Cr4Mo2NbZrC4 (I4mm)
functional: OFR2
remark: doubtful: it includes the strain energy of another functional's geometry
E_mix (ref. NbMoCr2C2 and ZrMoCr2C2, both P4mm): -0.751 meV per atom